[r2SCAN] HfNb6Sn6 (#191): Hf 5d PDOS at E_F (states/eV/Hf atom) = 0.47, Nb 4d PDOS at E_F (states/eV/Nb atom) = 0.66, Sn 5s PDOS at E_F (states/eV/Sn atom) = 0.010, Sn 5p PDOS at E_F (states/eV/Sn atom) = 0.079
[r2SCAN] HfFe3B2 (#191): Hf 5d PDOS at E_F (states/eV/Hf atom) = 0.23, Fe 3d PDOS at E_F (states/eV/Fe atom) = 0.71, B 2p PDOS at E_F (states/eV/B atom) = 0.12